Simulation summary

compound & symmetry & functional & result \\
\hline
La2Ir4InAs3 & P-4m2 & r²SCAN & arsenic 4p band centre (filled states only, Fermi level at zero) -4.91 eV \\
Fe4 Zn1 & Fmmm, orthorhombic & r²SCAN & unscreened Drude plasma energy 6.28 eV; lowest bare plasma energy over all polarisations 5.46 eV; lowest bulk plasmon energy 15.44 eV; −ε$_{1}$/ε$_{2}$ at 633 nm 0.32; total solar absorptance of an opaque surface 36 %; daylight transmittance of a 10 nm film 27 % \\